{"formula": "Hf4MoPd3", "sg": "P4/mmm", "case": "(110) surface, 11.5 Å film", "xc": "HSE12s", "remark": "doubtful: it includes the strain energy of another functional's geometry", "surface energy σ [J/m²]": 1.82}
{"formula": "rhombohedral Ni3Co(11-20) surface", "sg": "R-3m", "case": "t_film = 3.7 Å", "xc": "HSE06", "calculated band gap Eg [eV]": 0.00}
{"formula": "cubic NiSc(110) surface", "sg": "Pm-3m", "case": "t_film = 4.4 Å", "xc": "HSE06", "remark": "doubtful: it includes the strain energy of another functional's geometry", "surface energy σ [J/m²]": 1.28}
{"formula": "WAl3", "sg": "Pmm2", "xc": "r2SCAN+SOC", "DOS within ~0.4 eV of EF [states/eV per atom]": 0.317}
{"formula": "A15 IrCr3", "case": "W dopant on an Ir site, substitution level 1/8", "xc": "r2SCAN", "DOS within ~0.4 eV of EF [states/eV per atom]": 1.232}
{"formula": "MgSn4ZnO6", "case": "neutral Zn-on-Sn antisite (site 2 of 4) in a sheet, 36-atom cell", "xc": "r2SCAN", "calculated widest DOS gap near the Fermi level EF [eV]": 2.676, "calculated occupied-unoccupied gap [eV]": 2.676}
{"formula": "trigonal ordered Mg0.25Cd0.75S", "sg": "P3m1", "case": "Au dopant on a Cd site (site 1 of 3), substitution level 1/12", "xc": "rMS-RPBEl", "remark": "doubtful: the moment doesn't fit the electron count, so bands are partly filled on this k-mesh", "net spin magnetization integrated over the cell [Bohr magnetons]": 0.779, "largest on-site spin moment [Bohr magnetons]": 0.224}
{"formula": "PdGeS3", "case": "Au substituting for Pd in a sheet, 1 in 4", "xc": "HSE06", "remark": "doubtful: it includes the strain energy of another functional's geometry", "substitutional energy [eV]": 1.90}
{"formula": "CrWN2", "sg": "Pmm2", "case": "under -1.6% of biaxial strain in the (001) plane ({10-10} on the underlying hexagonal axes)", "xc": "PBEsol", "a [Å]": 2.694, "b [Å]": 2.727, "cell parameter along the c axis [Å]": 4.821}
{"formula": "rhombohedral Nb2Ta2HfC5", "sg": "R-3m", "case": "W dopant on a Ta site, substitution level 1/8", "xc": "HSE06", "substitutional energy [eV]": 1.97}
{"formula": "tetragonal TlCs2Cl5(100) surface", "sg": "I4mm", "case": "t_film = 7.7 Å", "xc": "r2SCAN", "ionization potential [eV]": 7.54}
{"formula": "rhombohedral Ir4Ru(10-11) surface", "sg": "R-3m", "case": "t_film = 4.7 Å", "xc": "r2SCAN", "workfunction [eV]": 5.36}
{"formula": "orthorhombic RhAsS(010) surface", "sg": "Pca21", "case": "t_film = 5.8 Å", "xc": "HISS", "calculated smallest valence-to-conduction band gap at the same k-point [eV]": 1.184}
{"formula": "1T-vanadium dibromide", "case": "free-standing 2D crystal, 2 monolayers", "xc": "HSE06+D3", "remark": "not the ground state", "calculated band gap Eg [eV]": 3.92}
{"formula": "monoclinic Ag2GeS3(010) surface", "sg": "P21/c", "case": "t_film = 9.7 Å", "xc": "MACE-MPA-0 (machine-learned potential)", "surface energy σ [J/m²]": 0.18}
{"formula": "monoclinic PbSn3MgSe5", "sg": "Cm", "xc": "r2SCAN", "volume [Å³/atom]": 26.7}
{"formula": "monoclinic CuI2O6", "sg": "P21", "case": "Mn dopant on a Cu site, substitution level 1/4", "xc": "PBEsol", "net spin magnetization integrated over the cell [Bohr magnetons]": 6, "largest on-site spin moment [Bohr magnetons]": 3.246}
{"formula": "rhombohedral NiPt2Co(11-20) surface", "sg": "R-3m", "case": "t_film = 5.3 Å", "xc": "PET-OMat-S (machine-learned potential)", "surface energy σ [J/m²]": 2.18}
{"formula": "orthorhombic In2Ni3Co3", "sg": "Amm2", "case": "neutral In on the Ni site (site 1 of 2), 32-atom supercell, referenced to the pure elements", "xc": "MACE-MPA-0 (machine-learned potential)", "formation energy E_f [eV]": 0.90}
{"formula": "monoclinic Cd2CaCs2O4", "sg": "C2/m", "case": "As dopant on an O site (6-fold site), substitution level 1/12", "xc": "AM05", "net spin magnetization integrated over the cell [Bohr magnetons]": 1, "largest on-site spin moment [Bohr magnetons]": 0.679}
{"formula": "trigonal Ge2As2Te5", "sg": "P-3m1", "case": "vanadium dopant on a Ge site, substitution level 1/8", "xc": "LDA", "calculated widest DOS gap near the Fermi level EF [eV]": 0.317, "calculated occupied-unoccupied gap [eV]": 0.000}
{"formula": "CuSrAs", "case": "thin (11-20)-oriented layer, ~8 Å thick, indexed on the ordered crystal's axes, outermost As replaced by P", "xc": "HSE06", "calculated band gap Eg [eV]": 0.95}
{"formula": "Ba5Al6", "sg": "P-6m2", "xc": "v2-sregTM", "DOS within ~0.4 eV of EF [states/eV per atom]": 0.682}
{"formula": "monoclinic In3CuAgAu", "sg": "C2/m", "case": "neutral Cu-site vacancy, 36-atom supercell, referenced to the pure elements", "xc": "r2SCAN", "formation energy E_f [eV]": 0.11}
{"formula": "monoclinic Pt4Fe3Ti2", "sg": "C2/m", "xc": "PBEsol+SOC", "net spin moment [Bohr magnetons per atom]": 0.82}
{"formula": "orthorhombic AlSr2BaO", "sg": "Pmmm", "case": "neutral Sr-site vacancy, cell size N_atoms = 30", "xc": "r2SCAN", "mean outward NN displacement Δr around the defect [Å]": 0.109, "maximum change in position of a host atom [Å]": 0.330}
{"formula": "monoclinic ordered CdS0.75Se0.25", "sg": "Pm", "case": "neutral Cd interstitial, 32-atom supercell, referenced to the pure elements", "xc": "PBEsol", "formation energy E_f [eV]": 1.99}
{"formula": "cubic CuPdYLa(110) surface", "sg": "F-43m", "case": "t_film = 5.0 Å", "xc": "optPBE-vdW", "workfunction [eV]": 2.92}
{"formula": "monoclinic ordered CdSnP0.5Sb1.5", "sg": "C2", "xc": "PBEsol", "Voigt–Reuss–Hill shear modulus [GPa]": 20.28, "Hill-averaged Young's modulus [GPa]": 53.20, "ν (Hill average)": 0.311}
{"formula": "rhombohedral Pt3Co(11-20) surface", "sg": "R-3m", "case": "t_film = 5.4 Å", "xc": "PBEsol", "net spin moment [Bohr magnetons per atom]": 0.72}
{"formula": "rhombohedral VZrHf2N4", "sg": "R3m", "case": "Ta dopant on a Hf site (site 2 of 2), substitution level 1/8", "xc": "PBEsol", "remark": "doubtful: the cells may differ in a second way, such as a distortion that only some of them made, so their differences needn't come from the stated change", "a [Å]": 3.138, "cell parameter along the c axis [Å]": 30.28, "average bond length at the dopant site (6 nearest neighbors) [Å]": 2.230, "volume change per atom [%]": -0.179}
{"formula": "TaWMo2S8", "sg": "Pm", "case": "neutral W-on-Mo antisite (site 2 of 2), 24-atom cell", "xc": "r2SCAN+D3(BJ)-ATM", "DOS within ~0.4 eV of EF [states/eV per atom]": 0.219}